Calculated properties

Q: What does r2SCAN with HSE06 band edges give for a VB/InAlAs2(001) Schottky junction (remark: this method failed its lab check)?
A: The electron barrier height is 0.62 eV and the hole barrier height is 0.74 eV.